Simulation summary

Q: What does r²SCAN+rVV10 give for neutral Mo_Se (site 4 of 4) in ordered W0.25Mo0.75Se2 (Pmm2) (24-site supercell, all Δμ = 0 relative to the elemental phases)?
A: The E_f is 4.94 eV.

Task: estimate the PBE result for neutral Ga_Al (next to 2 As and 2 P) in GaAl3PSbAs2 (Amm2) (32-site supercell, all Δμ = 0 relative to the elemental phases).
Answer: E_f 0.36 eV

Q: What does LDA give for neutral O_i in ZrMoSe4 (P-6m2) (24-site supercell, all Δμ = 0 relative to the elemental phases) (remark: doubtful: it includes the strain energy of another functional's geometry)?
A: The E_f is -2.96 eV.

Task: estimate the SCAN result for neutral Si_Ge in SnGe2SiO8 (C2/m) (36-site supercell, all Δμ = 0 relative to the elemental phases) (remark: doubtful: it includes the strain energy of another functional's geometry).
Answer: E_f -2.82 eV

Q: What does WC give for neutral Va_Nb in NbP (I41md) (36-atom simulation cell, P-rich chemical potentials) (remark: doubtful: it includes the strain energy of another functional's geometry)?
A: The E_f is 2.49 eV.

Task: estimate the r²SCAN result for neutral W_Ti in TiW (Pm-3m) (32-atom simulation cell, Ti-rich chemical potentials).
Answer: E_f -1.00 eV

Task: estimate the LDA result for neutral Al_Pt in LiPtAl2 (Fm-3m) (32-site supercell, all Δμ = 0 relative to the elemental phases) (remark: doubtful: it includes the strain energy of another functional's geometry).
Answer: E_f 3.26 eV

Q: What does MACE-MPA-0+D3(BJ) (machine-learned potential) give for neutral Va_O in ScAlO3 (R3c) (40-site supercell, all Δμ = 0 relative to the elemental phases)?
A: The E_f is 6.59 eV.

Task: estimate the MACE-MPA-0 (machine-learned potential) result for neutral In_Ga (site 2 of 2) in InGa2AlSb4 (Pmm2) (32-site supercell, all Δμ = 0 relative to the elemental phases).
Answer: E_f 0.14 eV

Task: estimate the r²SCAN result for a neutral C interstitial in Li (Im-3m) (54-atom cell, from the pure elements) (remark: doubtful: it includes the strain energy of another functional's geometry).
Answer: E_f 1.59 eV

Q: What does PBEsol give for neutral P_Ga in ordered Ga0.5Al0.5P (Pmn21) (in-plane strain: +1.5% biaxial, plane: (001), cell size: 32 atoms, μi = μi(pure element))?
A: The E_f is 2.62 eV.

Task: estimate the r²SCAN result for neutral Va_K in KBBF (KBe2BO3F2) (36-site supercell, all Δμ = 0 relative to the elemental phases) (remark: doubtful: it includes the strain energy of another functional's geometry).
Answer: E_f 6.99 eV

Task: estimate the PBEsol result for neutral F_i in BeCdSeS (Pmm2) (32-site supercell, all Δμ = 0 relative to the elemental phases).
Answer: E_f -2.05 eV

Task: estimate the rev-vdW-DF2 result for neutral Nb_C (site 4 of 4) in VTa2NbC4 (Pmm2) (32-site supercell, all Δμ = 0 relative to the elemental phases) (remark: doubtful: it includes the strain energy of another functional's geometry).
Answer: E_f 4.79 eV

Q: What does r²SCAN give for neutral Al_In in ScInAlN3 (P3m1) (24-site supercell, all Δμ = 0 relative to the elemental phases) (remark: doubtful: it includes the strain energy of another functional's geometry)?
A: The E_f is -2.32 eV.

Q: What does r²SCAN give for neutral Va_Te in ordered ZnSe0.5Te0.5 (R3m) (biaxial ε∥ = +0.5% in (0001) ({111} in cubic indices), 28 atoms/cell, μi from the pure elements) (remark: doubtful: it includes the strain energy of another functional's geometry)?
A: The E_f is 2.86 eV.

Q: What does r²SCAN+rVV10 give for neutral Va_O (next to 1 Cu, 2 Ga and 1 In) in Cu2InGaO4 (Pmma) (32-site supercell, all Δμ = 0 relative to the elemental phases)?
A: The E_f is 4.15 eV.

Task: estimate the PBEsol result for neutral H_i in ilmenite-type MgGeO3 (40-site supercell, all Δμ = 0 relative to the elemental phases).
Answer: E_f 2.47 eV

Q: What does LDA give for neutral Zn_Cd in ordered Cd0.25Zn0.75O (P3m1) (32-site supercell, all Δμ = 0 relative to the elemental phases)?
A: The E_f is -1.23 eV.

Task: estimate the PBE result for neutral Al_Ni (12-fold site) in BeNi3Al2 (Cmmm) (24-site supercell, all Δμ = 0 relative to the elemental phases).
Answer: E_f 1.25 eV

Task: estimate the r²SCAN result for neutral Va_Si (site 2 of 2) in Si2CGe (Pmc21) (32-site supercell, all Δμ = 0 relative to the elemental phases) (remark: doubtful: it includes the strain energy of another functional's geometry).
Answer: E_f 1.72 eV

Task: estimate the LDA result for a neutral Te-on-S antisite in Hg4STe3 (Pmm2) (32-atom cell, from the pure elements) (remark: doubtful: it includes the strain energy of another functional's geometry).
Answer: E_f 0.23 eV

Q: What does PBEsol give for neutral Va_Zn (site 1 of 2) in CdHg2Zn2Te5 (Cm) (30-site supercell, all Δμ = 0 relative to the elemental phases) (remark: doubtful: it includes the strain energy of another functional's geometry)?
A: The E_f is 1.58 eV.

Q: What does PBEsol give for neutral Va_O (2-fold site) in monoclinic KO3Cl (40-site supercell, all Δμ = 0 relative to the elemental phases)?
A: The E_f is 1.20 eV.